When SrSnSb₂O₈ [C2/m] is calculated with DFT (PBEsol), the lowest optical-branch frequency at the BZ center (negative for an imaginary mode) is -52.14 cm^-1, the mean electronic dielectric constant ε_∞ is 3.951 and the n_∞ (orientational average) is 1.988.

We ran HISS on MgMoO4 [P21/c] (remark: doubtful) and found that its average electron effective mass is 2.89 m_0.

We ran DFT-LDA on B1 scandium monosulfide (+3.6% strain along the [110] axis, no transverse cell relaxation) and found that its D(E) averaged from about 0.2 eV below to about 0.2 eV above E_F is 0.504 states/eV per atom, its average electron speed at the Fermi level is 7.402 10⁵ m/s, its ΔE vs. the undeformed cell is 13.57 meV atom⁻¹ and its uniaxial stress (tension positive) is 6.802 GPa.

When cubic Laves phase NbCr₂ (+0.8% uniaxial strain parallel to [001]) is calculated with HSE06 hybrid DFT, the computed E_gap is 0.0 eV.

When Al3InS6 [Cm] (+3% biaxial strain in the (001) plane, other dimensions held) is calculated with r2SCAN meta-GGA, the ε(0) is 7.

We ran r2SCAN+rVV10 on Ti₈Mo₂NiPt [I4/mmm] and found that its D(E) averaged from about 0.4 eV below to about 0.4 eV above E_F is 1.242 states/eV per atom.

We ran r2SCAN meta-GGA on Ba4SeTe3 [Pmmm] (at 4.5 GPa) (remark: without LO-TO splitting) and found that its highest phonon wavenumber at q = 0 (without LO–TO splitting) is 137 cm^-1.

We ran DFT (PBEsol) on YNb₂Al₄ [I4/mmm] and found that its lowest optical-branch frequency at the BZ center (negative for an imaginary mode) is 130.0 cm^-1, its phonon-limited basal-plane resistivity at 300 K is 36.70 μΩ·cm, its phonon-limited resistivity along the c axis at 300 K is 24.80 μΩ·cm, its λ is 0.484 and its mean free path of electrons at 300 K is 6.443 nm.